With HSE06, we obtain for a pair made of N incorporated on the O sublattice and C incorporated on the O sublattice in monoclinic zirconium(IV) oxide (charge +2, spin 1/2, on the O site with 3 Zr at a mean 2.09 Å and the O site with 3 Zr at a mean 2.09 Å, about C1 symmetry, nucleus: Zr with 6 O at 2.04 to 2.29 Å and 1 C at 2.41 Å, 2.41 Å from the atom with the most spin) (remark: hardly checked against measurements for such a metal; much of the isotropic part may be the PAW potential's error; the isotropic part is numerically unsure by about 3 MHz; the orbital term is left out, and may be large; the isotropic part lacks core polarization) an A(⁹¹Zr) principal value (smallest in magnitude) of -18.1 MHz, a zirconium-91 principal hyperfine coupling (intermediate in magnitude) of -18.9 MHz and a zirconium-91 principal hyperfine coupling (largest in magnitude) of -33.7 MHz.